DFT results

Compound, Symmetry, System, Theory, Remark, A_iso(¹H) [MHz], Electron–nuclear dipolar coupling A_dip of ¹H (A∥ = A_iso + 2A_dip) [MHz], Site spin magnetisation (Voronoi-cell integration) [electrons]
θ-Al2O3, C2/m, "Mg on Al's site next to interstitial H, charge +1, spin 1/2, on the Al site with 6 O at a mean 1.93 Å, about C1 symmetry, nucleus: H with 1 O at 0.98 Å, part of the defect, 3.67 Å from the atom with the most spin", PBEsol on HSE06 geometries, "HSE06, which gave the structure, may spread the hole too far", 0.12, 0.78, 0.000